DFT results

compound; space group; case; method; remark; result
wurtzite AlN; P63mc; S on N's site next to Si on Al's site, charge +1, spin 1/2, about Cs symmetry, nucleus: Al with 4 N at 1.88 to 1.94 Å, 2.65 Å from the atom with the most spin, mean of 2 alike; PBEsol on HSE06 geometries; -; "²⁷Al quadrupolar coupling constant 3.51 MHz; spin-up minus spin-down electron count in the atom's Voronoi cell 0.073 electrons"
α-aluminum oxide; -; native O interstitial adjacent to Cl replacing O, charge 0, spin 1/2, about C1 symmetry, nucleus: Al with 7 O at 1.86 to 2.17 Å, 1.86 Å from the atom with the most spin; HSE06 hybrid DFT; this charge is never the stable one; "²⁷Al quadrupolar coupling constant 1.48 MHz; quadrupolar asymmetry parameter ηQ 0.25; spin-up minus spin-down electron count in the atom's Voronoi cell -0.008 electrons; s-orbital spin population in the atom's PAW sphere -0.004 electrons; p-orbital spin population in the atom's PAW sphere -0.004 electrons"